Simulation summary

## ScPt3Al2 (P63/mmc), (10-10) surface, 11.1 Å film
HSE06 hybrid DFT results
remark: doubtful: it includes the strain energy of another functional's geometry
surface formation energy: 2.10 J m⁻²

## Nb3N2 (R-3c), (10-11) surface, 4.3 Å film
HSE06 hybrid DFT results
remark: doubtful: it includes the strain energy of another functional's geometry
surface formation energy: 2.42 J m⁻²

## tetragonal Mo1 Ti5 Zn4 (110) (P4/mmm, no. 123), 4.5 Å film
r2SCAN meta-GGA results
surface formation energy: 1.99 J m⁻²

## trigonal Hf6 In2 N1 (0001) (P-3m1, no. 164), 20.4 Å film
r2SCAN+SOC results
remark: doubtful: it includes the strain energy of another functional's geometry
surface formation energy: 1.88 J m⁻²